compound; space group; functional; electron effective mass m* [m_0]
cubic Mg3Y2P4; P-43m; PBE; 0.45